Computed values

Calculations on (1,3-cyclohexadiene)(p-cymene)ruthenium adsorbed on a full inhibitor layer of bis(dimethylamino)dimethylsilane (bound by SiMe2(NMe2)2 + H* → SiC4H12N* + C2H7N; 2.1 per nm²) on non-crystalline SiO2 with 4.1 surface OH groups per square nanometer (1.45 nm² periodic slab, gas held at 10 Pa) with transition-state theory on optB88-vdW//r²SCAN+rVV10 (remark: not checked against measurements; one patch of a glass that a learned potential made; the slab has a lower form; with estimated vibrations) yield a log10 θeq of the intact molecule at 250 °C, neglecting reactions of -4.6. With transition-state theory on optB88-vdW//r²SCAN+rVV10, we obtain for bis(ethylcyclopentadienyl)ruthenium adsorbed on a full inhibitor layer of trimethoxy(propyl)silane (bound by Si(nPr)(OMe)3 → SiC5H13O2* + CH2O* + ½ H2; 2.0 per nm²), less one molecule per cell, on bare W(110) (1.48 nm² cell, gas at 10 Pa) (remark: not checked against measurements; the reference layer relaxed to a lower form; with estimated vibrations) a log10 θeq of the intact molecule at 250 °C, neglecting reactions of 0.0. With transition-state theory on HSE06-D3(BJ)//r²SCAN+rVV10, we obtain for H2 adsorbed on a full inhibitor layer of ethanol (bound by EtOH + OH* → C2H5O* + H2O; 5.9 per nm²) on non-crystalline HfO2 with 6.7 surface OH groups per square nanometer (1.19 nm² periodic slab, gas held at 10 Pa) (remark: r2SCAN+rVV10 missed its lab check on layers' densities and losses; one patch of a glass that a learned potential made; the reference surface relaxed to a lower form) a log10 θeq of the intact molecule at 250 °C, neglecting reactions of -8.5. Calculations on MoCl5 adsorbed on a full inhibitor layer of ethanol (bound by EtOH → C2H5O* + ½ H2; 5.7 per nm²) on bare Ru(0001) surface (1.57 nm² periodic slab, gas held at 10 Pa) with transition-state theory on rev-vdW-DF2//r²SCAN+rVV10 (remark: not checked against measurements; it binds more strongly between the inhibitors; the adsorbed precursor is ionized, so this holds only at about one per cell; with estimated vibrations) yield a log10 θeq of the intact molecule at 400 °C, neglecting reactions of -3.1. With transition-state theory on optB88-vdW//r²SCAN+rVV10, we obtain for bis(ethylbenzene)molybdenum adsorbed on a full inhibitor layer of ethanol (bound by EtOH + OH* → C2H5O* + H2O; 5.4 per nm²) on non-crystalline Al2O3 with 7.2 surface OH groups per square nanometer (1.11 nm² periodic slab, gas held at 10 Pa) (remark: not checked against measurements; crowded by its periodic images; one patch of a glass that a learned potential made; the slab has a lower form; with estimated vibrations) a log10 θeq of the intact molecule at 250 °C, neglecting reactions of -5.9. Calculations on MoO2Cl2 adsorbed on a full inhibitor layer of CF3COOH (bound by CF3COOH + NH2* → C2O2F3* + NH3; 3.4 per nm²), less one molecule per cell, on amorphous Si3N4 with 4.3 NH2 and 4.3 NH per nm² (1.16 nm² cell, gas at 10 Pa) with transition-state theory on rev-vdW-DF2//r²SCAN+rVV10 (remark: not checked against measurements; one patch of a glass that a learned potential made; the slab has a lower form; with estimated vibrations) yield a log10 θeq of the intact molecule at 400 °C, neglecting reactions of -8.0. With transition-state theory on optB88-vdW//r²SCAN+rVV10, we obtain for MoO2Cl2 adsorbed on a full inhibitor layer of butylamine (bound by BuNH2 → C4H10N* + ½ H2; 5.6 per nm²) on bare TiN(100) (1.78 nm² cell, gas at 10 Pa) (remark: not checked against measurements; it binds more strongly between the inhibitors; with estimated vibrations) a log10 θeq of the intact molecule at 400 °C, neglecting reactions of -8.1.